Calculated properties

orthorhombic Ba$_3$HfTi$_2$O$_9$ (No. 25), neutral V$_\text{Ba}$ center (site 2 of 2), 30 atoms per supercell, pure elements as reference | DFT-r2SCAN (remark: doubtful: it includes the strain energy of another functional's geometry) | formation energy: 10.04 eV